DFT results

According to DFT-HSE06, CaZrIr2Al in I-4m2, no. 119 (remark: without LO-TO splitting) has a top optical phonon of 317 cm⁻¹.
At the DFT-HSE06 level, Ba2PdAgC in P4/mmm, no. 123 (remark: doubtful: it includes the strain energy of another functional's geometry) shows an energy of formation of -0.05 eV per atom.
According to optB88-vdW, ordered ScSe0.5S0.5 in R-3m, no. 166 has an energy of formation of -1.93 eV per atom.
At the DFT-PBEsol level, PbCdSn2Sb4 in I-4, no. 82 (+1.6% isotropic strain within the (001) plane) shows a volume of 37.3 Å³ per atom.